{"compound": "quartz (silicon(IV) oxide)", "space_group": "P3221", "system": "F-C pair (FO–CO), spin magnetic moments of 1 and 0 μB in charge states +2 and +1, respectively, metastable in charge state +1", "method": "HSE06", "remark": "one charge is never the lowest (negative U); the pair isn't bound at some charges; such energies were too low in their lab check", "vertical emission energy if radiative (electron capture at charge +2) [eV]": 2.77, "vertical photoionization energy (electron release from charge +1) [eV]": 7.39, "vertical emission energy if radiative (hole capture at charge +1) [eV]": 0.43, "vertical photoionization energy (hole release from charge +2) [eV]": 5.05}
{"compound": "GaClF2 + HCl → GaCl2F + HF (gas-phase protonolysis)", "method": "transition-state theory with Eckart tunneling on r2SCAN-D4//ωB97X-D3(BJ)", "remark": "the same calculation in ωB97M-V missed its lab check on rates; overstated, as the saddle lies below the reactants", "log10 of the rate constant in cm³ molecule⁻¹ s⁻¹ (100 °C, high-pressure limit)": -9.4, "log10 of the rate constant in cm³ molecule⁻¹ s⁻¹ (200 °C, high-pressure limit)": -9.4, "log10 of the rate constant in cm³ molecule⁻¹ s⁻¹ (300 °C, high-pressure limit)": -9.6, "log10 of the rate constant in cm³ molecule⁻¹ s⁻¹ (400 °C, high-pressure limit)": -9.9}
{"compound": "bare Al(111) surface", "system": "ordered monolayer of the phosphonic acid C12H27O3P (R-PO(OH)2 → RPO3H* + ½ H2, R = dodecyl), areal density 4.84 nm⁻², 1-molecule supercell", "method": "rev-vdW-DF2", "remark": "this kind of calculation missed its lab check", "monolayer thickness (from the uncoated surface's top atom to the molecules', not counting H) [Å]": 15.7}
{"compound": "amorphous gallium zinc oxide with an atomic Ga:Zn ratio of 1:5", "system": "Zn atom (bonded to 4 O; 2.85 Å from the defect) at an O vacancy holding two H (charge 0; as two H on metals; the missing O was bonded to 4 Zn; nearest metals Zn at 2.0 Å, Zn at 2.1 Å, Zn at 2.4 Å, Zn at 2.8 Å and Zn at 2.9 Å)", "method": "r2SCAN", "remark": "such values missed their lab check; a learned potential made the glass; includes a lasting rearrangement of the glass", "quadrupole coupling C_Q of ⁶⁷Zn [MHz]": -21.1, "field-gradient asymmetry η": 0.42}
{"compound": "one P atom on free-standing pristine monolayer 1H-WS2", "method": "r2SCAN+rVV10", "remark": "r2SCAN+rVV10 missed the one such barrier measured; the atom probably desorbs more easily than it passes", "barrier to pass through the sheet from where it lands [eV]": 3.97}
{"compound": "otherwise H-terminated diamond (111) surface", "system": "reaction H(g) + F* → HF(g) (abstraction by a radical) at a surface C atom, H bonded to a neighbouring C, A = 0.88 nm² per cell", "method": "r2SCAN+rVV10", "remark": "this method missed its lab check on barriers", "activation barrier (from the adsorbed state) [eV]": 0.67, "transition-state energy (relative to the separated reactants) [eV]": 0.63, "reverse barrier (from the adsorbed products) [eV]": 1.56, "overall barrier (largest rise from any state to a later one, desorption included) [eV]": 0.67}
{"compound": "reaction SiH2I2* → SiHI2* + H* on Si-terminated MnP-type RhSi(011) (axes b < a < c) precovered with 10.1 F per nm²", "system": "slab area 1.58 × 10⁻¹⁴ cm² per cell", "method": "optB88-vdW//rev-vdW-DF2", "remark": "the same calculation in rev-vdW-DF2 missed its lab check on clean surfaces' barriers; the surface itself rearranges; the layer rearranges into a lower form than its reference; the layer has a lower arrangement that the search missed; the barrier may be too high, as the path starts above the reactants' lowest state; counts from the reactant's rearranged layer; the top may be too high, as its layer is in a higher form than the reactant's; may include a further rebuilding of the surface", "activation barrier from the adsorbed reactant [eV]": 2.09}
{"compound": "bare InAs(110) slab", "system": "etch step PF3(g) → F (on 1 In) + PF2 (on 1 As) (PF3 breaking its P-F bond), simulation box with 1.57 nm² in-plane area", "method": "transition-state theory on HSE06-D3(BJ)//r2SCAN+rVV10", "remark": "not checked against measurements; the saddle may be that of another motion", "log10 of the rate of crossing the barrier in s⁻¹ (from the gas at 1 Torr, per free site, 25 °C)": -3.7, "log10 of the rate of crossing the barrier in s⁻¹ (from the gas at 1 Torr, per free site, 250 °C)": -1.5, "log10 of the rate of crossing the barrier in s⁻¹ (from the gas at 1 Torr, per free site, 600 °C)": -0.2, "log10 of the rate constant of crossing the barrier in s⁻¹ (from the adsorbed state, 25 °C)": 0.0, "log10 of the rate constant of crossing the barrier in s⁻¹ (from the adsorbed state, 250 °C)": 5.1, "log10 of the rate constant of crossing the barrier in s⁻¹ (from the adsorbed state, 600 °C)": 7.9}
{"compound": "Si on C's site near the interface of nitrided SiO2 on the polar faces of 4H-SiC", "system": "0.4 Å into the 4H-SiC from interface 2, the C face, (000-1), of 4H-SiC against nitrided SiO2, at a site bonded to 1 O + 3 Si", "method": "HSE06", "remark": "one site in one model; this method missed its lab check", "isotropic Si-29 hyperfine coupling of the atom with the most spin (charge state +1) [MHz]": 3.8}
{"compound": "rutile tin(IV) oxide", "space_group": "P42/mnm", "system": "Hg incorporated on the Sn sublattice (HgSn), charge 0, spin 1, about D2h symmetry, nucleus: Hg with 6 O at 2.13 to 2.17 Å, part of the defect and with the most spin", "method": "r2SCAN on HSE06 geometries", "remark": "the isotropic part lacks core polarization", "isotropic ¹⁹⁹Hg hyperfine coupling a [MHz]": -1102, "axial ¹⁹⁹Hg hyperfine coupling b (A∥ = a + 2b) [MHz]": -15.8}
{"compound": "aluminium nitride (AlN)", "system": "Co incorporated on the Al sublattice (CoAl), spin-polarized, total moment 3 μB at charge state -1 and 2 μB at charge state -2", "method": "HISS", "remark": "such values missed their lab check", "vertical photoionization energy (electron release from charge -2) [eV]": 1.28, "vertical emission energy if radiative (hole capture at charge -2) [eV]": 5.34}
{"compound": "Ge(111):H with one H per top Ge", "system": "etch step (*Ge)GeCl3 + Cl(g) → *Ge• + GeCl4(g) (Cl• breaking the last Ge-Ge back bond), periodic surface cell, 1.25 nm² in area", "method": "rev-vdW-DF2//r2SCAN+rVV10", "remark": "not checked against measurements; its electronic state is in doubt; without the halogen atom's spin-orbit coupling", "reaction energy (from the separated reactants to the separated products) [eV]": -1.33, "reaction energy (from the separated reactants to the adsorbed products, before desorption) [eV]": -1.62}